{"formula": "dissociative ionization of gaseous PHF2 into PHF + F⁺ + 2 e⁻ by electron impact", "xc": "B2GP-PLYP-D3(BJ)//ωB97X-D3(BJ)", "remark": "not checked against measurements", "thermochemical threshold at 0 K [eV]": 22.48}
{"formula": "the gas-phase protolysis RhCl(CO)2 + H2O2 → Rh(OOH)(CO)2 + HCl", "xc": "ωB97M-V//ωB97X-D3(BJ)", "remark": "this method missed its lab check on transition metals' reaction enthalpies", "H(products) − H(reactants) at 298 K [kJ mol⁻¹]": 17.2, "reaction free energy ΔG at 100 °C and 1 bar [kJ mol⁻¹]": 27.5, "reaction free energy ΔG at 200 °C and 1 bar [kJ mol⁻¹]": 29.9, "reaction free energy ΔG at 300 °C and 1 bar [kJ mol⁻¹]": 32.3, "reaction free energy ΔG at 400 °C and 1 bar [kJ mol⁻¹]": 34.4}
{"formula": "Ni(PF3)2 adsorbed on the NiSi (010) facet terminated by nickel and silicon (b axis shortest, c axis longest)", "xc": "RPBE//rev-vdW-DF2", "remark": "the same calculation in rev-vdW-DF2 missed its lab check", "formation energy ΔEf with respect to solid nickel and gaseous HF, PH3 and H2 [eV]": -3.30}
{"formula": "the reaction CH2* → CH* + H* on Al-terminated RuAl(100)", "xc": "harmonic transition-state theory on optB88-vdW//rev-vdW-DF2", "remark": "the same calculation in rev-vdW-DF2 missed its lab check on barriers", "log10(kf/s⁻¹) at 200 °C": -2.0, "log10(kf/s⁻¹) at 300 °C": 0.7, "log10(kf/s⁻¹) at 400 °C": 2.5, "log10(k_rev/s⁻¹) at 300 °C, per site at unit coverages": 4.3}
{"formula": "bare Ru(0001) surface", "case": "O atom (bonded to C and Si) of intact adsorbed Si(OEt)4, coverage 0.99 per nm²", "xc": "PBEsol ΔSCF on r²SCAN+rVV10 geometries", "remark": "not checked against measurements; the hole is probably overscreened in this small cell; a charge-transfer final state, so the main line may lie higher", "core-level O 1s binding-energy shift (relative to O bonded to C and Si in gaseous Si(OEt)4, after adding the adsorbate-free surface's work function) [eV]": 1.11}
{"formula": "amorphous In-Ga-Zn oxide (In:Ga:Zn = 2:1:1)", "case": "In atom (bonded to 5 O at 2.07 to 2.25 Å), defect-free, quenched sample 4", "xc": "LAK on r²SCAN geometries", "remark": "such values missed their lab check, which had only other elements; a learned potential made the glass", "nuclear quadrupole interaction constant C_Q(¹¹⁵In) [MHz]": -125}
{"formula": "cadmium(II) telluride (CdTe)", "sg": "F-43m", "case": "in tension along [100], other stresses relaxed", "xc": "DFT (r2SCAN)", "remark": "past the first instability in r2SCAN", "lowest vibrational frequency of a small supercell strained 32.5% in tension (rigid translations removed, imaginary shown as negative) [THz]": -1.17, "lowest vibrational frequency of a small supercell strained 35% in tension (rigid translations removed, imaginary shown as negative) [THz]": -1.93, "lowest vibrational frequency of a small supercell strained 40% in tension (rigid translations removed, imaginary shown as negative) [THz]": -2.91}
{"formula": "peroxo defect of charge +2 arising from hole self-trapping in noncrystalline In-Zn oxide (In:Zn molar ratio 5:1)", "case": "on atoms within a few Å of an O site at the top of the valence band, originally bonded to Zn at 1.97 Å, Zn at 1.98 Å, In at 2.18 Å, Zn at 2.19 Å, In at 2.61 Å", "xc": "HISS", "remark": "a learned potential made the glass; not checked against measurements, and a related check on crystals missed; a single hole may be bound too weakly; one site in one model", "correlation energy U including structural relaxation [eV]": -1.40}
{"formula": "OH-terminated m-HfO2(-111) (terminal OH: 2.3 nm⁻², bridging OH: 2.3 nm⁻²)", "case": "F atom (bonded to C, and to Hf of the surface) of intact adsorbed hexafluoroacetylacetone (enol), coverage 0.76 per nm²", "xc": "PBEsol ΔSCF on r²SCAN+rVV10 geometries", "remark": "its lab check passed, but had no case like this; at best metastable, as a reacted form is lower; a bond of the surface opens", "F 1s XPS peak position on a binding-energy scale zeroed at the adsorbate-free surface's vacuum level and calibrated with one measured line [eV]": 692.92}
{"formula": "H-terminated Si(100)-(2×1) (one H per dimer atom)", "case": "Al atom (bonded to H and 3 Cl) of intact adsorbed AlCl3, coverage 0.85 per nm²", "xc": "PBEsol ΔSCF on r²SCAN+rVV10 geometries", "remark": "its lab check passed, but had no case like this; its calibration, in a metal, may not carry over", "Al 2p3/2 XPS peak position on a binding-energy scale zeroed at the adsorbate-free surface's vacuum level and calibrated with one measured line [eV]": 79.57}
{"formula": "reaction NiCp(NO)(g) + 5 SiH2Cl2(g) → NiSi2(s) + CpH(g) + 3 SiCl2(g) + 4 HCl(g) + NH3(g) + H2O(g)", "xc": "RPBE//rev-vdW-DF2", "remark": "this method missed its lab check, putting depositions too far uphill", "reaction energy (electronic) [eV]": 2.82, "Gibbs free energy change at 200 °C for gaseous reactants and products each at 1 bar [eV]": 0.32, "Gibbs free energy change at 300 °C for gaseous reactants and products each at 1 bar [eV]": -0.24, "Gibbs free energy change at 400 °C for gaseous reactants and products each at 1 bar [eV]": -0.80}
{"formula": "dissociation of adsorbed CH3CN into adsorbed CH2CN and H on the Co/Si-terminated CoSi(100) surface", "xc": "RPBE//rev-vdW-DF2", "remark": "not checked against measurements", "ΔE_rxn (species adsorbed separately) [eV]": 0.63}
{"formula": "zincblende gallium(III) phosphide", "sg": "F-43m", "case": "Cu(Ga) center, charge -2, no free-carrier scattering, 1e20 defects/cm³", "xc": "HSE06 (partly with r²SCAN force constants) + T-matrix and Boltzmann transport", "remark": "the same calculation in r2SCAN missed its lab check on dopants that give free carriers; the change in the bonds probably reaches beyond the atoms calculated", "average mass-only phonon-defect scattering rate at 0.5 THz [ns⁻¹]": 7e-05, "average mass-only phonon-defect scattering rate at 1 THz [ns⁻¹]": 0.0012, "average mass-only phonon-defect scattering rate at 1.5 THz [ns⁻¹]": 0.0078, "average mass-only phonon-defect scattering rate at 2 THz [ns⁻¹]": 0.036, "average mass-only phonon-defect scattering rate at 3 THz [ns⁻¹]": 0.60}
{"formula": "alpha-quartz silicon dioxide", "case": "P(O) center, charge +1, spin 1, about C1 symmetry, nucleus: Si with 3 O at 1.58 to 1.60 Å and 1 P at 2.21 Å, 2.21 Å from the atom with the most spin", "xc": "r²SCAN on HSE06 geometries", "remark": "the ground state is unsure; the isotropic part lacks core polarization", "A_iso(²⁹Si) [MHz]": -2.99, "anisotropic ²⁹Si hyperfine constant b (A∥ = a + 2b) [MHz]": -1.70}
{"formula": "cyclo[CH(SiI3)CHCHCHCH] adsorbed on Si-terminated C49-TiSi2(021) (axes a < c < b)", "xc": "r²SCAN+rVV10//rev-vdW-DF2", "remark": "the same calculation in rev-vdW-DF2 missed its lab check", "adsorption energy E_ads (negative = bound) [eV]": -1.53, "energy of formation from HI(g), SiH4(g), CH4(g) and H2(g) [eV]": 2.97}
{"formula": "TiN", "sg": "Fm-3m", "case": "open step along [11-2] on the N-ended (111) surface, unreconstructed, one layer high, from the vicinal (375) surface with terraces 7.4 Å wide, lowest-energy edge termination in PBEsol at midway chemical potentials, whose least coordinated atom is N with 3 neighbours, with 1 fewer N atom per period than the crystal and its terraces would have", "xc": "DFT (PBEsol)", "remark": "the same calculation in r2SCAN+rVV10 missed its lab check; the unreconstructed terrace may be unstable against steps", "step formation energy per period at chemical potentials midway between the elemental limits [meV]": -1646, "step line energy at the midpoint of the chemical potential range bounded by the pure elements [meV/Å]": -319.3, "step energy per repeat unit under Ti-rich conditions (Δμ_Ti = 0 relative to elemental Ti) [meV]": -3590, "step energy per repeat unit under N-rich conditions (Δμ_N = 0 relative to elemental N) [meV]": 297}